DFT results

SnSi3C4 (P3m1), neutral C monovacancy (V_{C}) (site 2 of 4), 32-atom cell by PBE+D3(BJ) (remark: doubtful: the moment doesn't fit the electron count, so bands are partly filled on this k-mesh) -> net magnetic moment of the simulation cell (spin only) 0.920 Bohr magnetons, largest atomic spin magnetic moment 0.578 Bohr magnetons